We ran r2SCAN ΔSCF on r2SCAN+rVV10 geometries on a surface Al atom (bonded to 5 O; 0.4 Å below the surface's top heavy atom; one of 10 alike) of bare, unpassivated (11̄02) surface of the α polymorph of Al₂O₃ (remark: its calibration, in a metal, may not carry over) and found that its Al 2p3/2 photoelectron peak position on a vacuum-referenced binding-energy scale calibrated with one experimental line is 79.54 eV.